## α-cristobalite SiO2(101) with single silanols (one OH per surface Si) at 4.9 per nm², reaction O-HfCl3* + O → O-HfOCl2* + Cl (ligand's substitution by a radical; following O-H* + HfCl4 → O-HfCl3* + HCl; the grafted Hf is bonded to one O and one OH of the surface), surface cell area 1.63 nm²
r2SCAN+rVV10 results
remark: not checked against measurements
reaction energy ΔE, separated reactants → separated products: 0.12 eV